| Compound | Space group | Theory | Result | experiment |
|---|---|---|---|---|
| CdO$_{7}$WY$_{2}$ | Cmcm, No. 63 | hybrid DFT (HSE06) | calculated least direct gap 2.86 eV | - |
| AgAl$_{27}$Sn$_{14}$Te$_{14}$ | P1, No. 1 | HSEsol | calculated least direct gap 0.76 eV; calculated band gap with spin-orbit coupling 0.66 eV; density 4.32 g/cm³; energy above competing phases 108 meV/atom | - |
| C$_{6}$LiNa$_{5}$O$_{12}$ | P-1, No. 2 | hybrid DFT (HSE06) | calculated least direct gap 4.98 eV | - |
| ScZnPO | R-3m | hybrid DFT (HSE06) | calculated least direct gap 1.65 eV | - |
| In8SeS5Cl6 | Cm | r²SCAN+rVV10 | calculated least direct gap 1.57 eV | - |
| O$_{17}$Sr$_{7}$V$_{4}$ | R-3m, No. 166 | hybrid DFT (HSE06) | calculated least direct gap 5.00 eV; calculated band gap with spin-orbit coupling 4.96 eV | - |
| Mg2CdS3 | Cmc21 | hybrid DFT (HSE06) | calculated least direct gap 3.69 eV; density 3.02 g/cm³; energy above competing phases 8 meV/atom | - |
| defect stannite cadmium indium telluride | - | r²SCAN+rVV10 | calculated least direct gap 1.01 eV | CdIn2Te4 (I-4): smallest direct gap = 1.25 eV (293 K, unpolarized, optical absorption) |
| alpha-YDS | P-1, No. 2 | hybrid DFT (HSE06) | calculated least direct gap 6.14 eV | - |
| ordered AlAs$_{0.5}$P$_{0.5}$ | I-42d, No. 122 | hybrid DFT (HSE06) | calculated least direct gap 2.14 eV | - |
| Cs$_{2}$MgS$_{3}$ | P-1, No. 2 | hybrid DFT (HSE06) | calculated least direct gap 3.50 eV | - |
| Al4Nb3O14 | P-1 | hybrid DFT (HSE06) | calculated least direct gap 1.99 eV | - |